DFT results

When Ba2Sr3Pt (space group C2/m) is calculated with HISS, the calculated band gap E_g is 0.00 eV.
When ordered In₀.₅Ga₀.₅S₀.₅Se₀.₅ (space group P6₃mc) (+2.25% shear strain between [1-100] and [0001]) is calculated with rVV10, the strain energy is 0.313 meV per atom and the shear stress is 0.165 GPa.
When ordered Mg₀.₂Hg₀.₈S₀.₂Te₀.₈ (space group I-4m2) (+1.5% biaxial strain in the (001) plane) is calculated with MACE-MPA-0 (machine-learned potential) (remark: without LO-TO splitting), the highest phonon wavenumber at q = 0 (without LO–TO splitting) is 232 cm⁻¹.
We ran r2SCAN on In₃Al₃P₅Sb (space group P3m1) (remark: doubtful: the gap is so narrow that the bands may be crossed or inverted) and found that its calculated band gap E_g is 0.02 eV.
When RbBaAs (space group P4/nmm) (on the lattice of RbBaSb) is calculated with WC, the calculated direct band gap is 0.429 eV.
We ran HSE06 on La2AgAuO6 (space group Pm) (remark: doubtful: it includes the strain energy of another functional's geometry) and found that its ΔE_mix vs. Ama2 LaAuO₃ and Ama2 LaAgO₃ is -1.797 meV per atom.
We ran r2SCAN on Ga₆AsP₂Sb₃ (space group C2/m) (on the lattice of In6AsP2Sb3) and found that its minimum optical phonon frequency ω_min at the Γ point (imaginary modes negative) is -69.35 cm⁻¹.
When BaAl2Te4 (space group I422) is calculated with PBEsol, the heat of formation is -0.86 eV per atom.
When PbGeTe₄ (space group I422) is calculated with LDA, the D(E) averaged from about 0.2 eV below to about 0.2 eV above E_F is 0.237 states/eV per atom.
We ran PBEsol on Ag₃AlGa₂O₆ (space group C2/m) and found that its volume is 11.6 Å^3/atom.
We ran r2SCAN on ordered Ca₃Si₀.₅Ge₀.₅O (space group Fm-3m) and found that its max. Γ phonon freq. (computed cell) is 398.1 cm⁻¹.
We ran r2SCAN+rVV10 on Sc3HfZr2Ni6 (space group C2/m) and found that its D(E) averaged from about 0.4 eV below to about 0.4 eV above E_F is 0.777 states/eV per atom.
We ran PBEsol on RbAlAsH (space group P3m1) (remark: without LO-TO splitting) and found that its highest phonon wavenumber at q = 0 (without LO–TO splitting) is 1603 cm⁻¹.
We ran PBEsol on ordered Lu₂Si₀.₅Ge₁.₅O₇ (space group R-3m) and found that its direction-averaged hole mass m_h (harmonic mean) is 1.531 m₀, its Hill shear modulus is 128.3 GPa, its Young's modulus E in the Hill approximation is 322.6 GPa, its stiffness matrix element C11 is 385.0 GPa and its stiffness matrix element C12 is 133.7 GPa.
We ran r2SCAN+SOC on ScZnGaAl (space group Pmmm) and found that its D(E) averaged from about 0.2 eV below to about 0.2 eV above E_F is 0.280 states/eV per atom and its average electron speed at the Fermi level is 8.134 10⁵ m/s.
When Zr₂N₂O (space group I4/mmm) is calculated with r2SCAN, the stiffness matrix element C33 is 275.8 GPa, the stiffness matrix element C44 is 18.42 GPa, the Poisson's ratio (Voigt–Reuss–Hill average) is 0.382, the longitudinal sound velocity v_l (polycrystalline) is 7.077 km/s, the transverse acoustic velocity v_T in polycrystalline form is 3.095 km/s and the elastic Debye temperature θ_D is 398.3 K.
When NaInS₂ (space group I-42d) is calculated with TM (remark: doubtful: it relaxed to a cell whose proportions differ from the given one's by over 8%), the direction-averaged hole mass m_h (harmonic mean) is 0.643 m₀.
We ran BEEF-vdW on ScPdAg (space group Cmcm) (+4.5% shear strain between [010] and [100]) and found that its D(E) averaged from about 0.2 eV below to about 0.2 eV above E_F is 0.524 states/eV per atom, its strain energy is 6.082 meV per atom and its shear stress is 2.354 GPa.
When RuRh₄Ti₅ (space group P4/mmm) is calculated with OFR2, the volume is 14.5 Å^3/atom.
When NaLuBi2O6 (space group R3) is calculated with r2SCAN (remark: doubtful), the relative permittivity ε_r (electronic contribution, averaged over directions) is 5.972 and the polarization-averaged long-wavelength refractive index is 2.444.
We ran PBEsol on Ti₂WNi (space group P4/mmm) and found that its elastic Debye temperature θ_D is 342.9 K.
We ran r2SCAN on VPtGe (space group P21/m) (+4.5% biaxial strain in the (100) plane) and found that its minimum optical phonon frequency ω_min at the Γ point (imaginary modes negative) is 72.04 cm⁻¹.
We ran HSE06 on NaSnH (space group P2₁/m) and found that its calculated direct band gap is 0.351 eV.
We ran HSE06 on Ni₄Ag (space group C2/m) and found that its net spin moment is 0.70 μ_B/atom.
We ran PET-MAD-S 1.6 (machine-learned potential) on Sr6CuN (space group C2/m) (remark: without LO-TO splitting) and found that its highest phonon wavenumber at q = 0 (without LO–TO splitting) is 267 cm⁻¹.
When ZnGaSn (space group Fmmm) is calculated with r2SCAN, the heat of formation is 0.19 eV per atom.
When cesium peroxide (space group Cmce) (+2.25% uniaxial strain along [010], other dimensions held) is calculated with HSE06, the calculated direct band gap is 3.197 eV.
We ran r2SCAN+rVV10 on V₄NiPd (space group Cmmm) (+3% biaxial strain in the (001) plane) and found that its D(E) averaged from about 0.2 eV below to about 0.2 eV above E_F is 1.066 states/eV per atom, its strain energy is 11.96 meV per atom and its average in-plane normal stress (+ tensile, − compressive) is 5.125 GPa.
When ordered SrAgP₀.₅As₀.₅ (space group P-6m2) is calculated with optB86b-vdW, the minimum optical phonon frequency ω_min at the Γ point (imaginary modes negative) is 58.03 cm⁻¹.
We ran HSE06 on Ti3InB (space group Pm-3m) (remark: without LO-TO splitting) and found that its highest phonon wavenumber at q = 0 (without LO–TO splitting) is 700 cm⁻¹.
We ran r2SCAN on Rb₆OPo₂ (space group P-3m1) (remark: without LO-TO splitting) and found that its highest phonon wavenumber at q = 0 (without LO–TO splitting) is 254 cm⁻¹.
When gallium vanadate (space group P2/c) is calculated with r2SCAN (remark: without LO-TO splitting), the highest phonon wavenumber at q = 0 (without LO–TO splitting) is 838 cm⁻¹.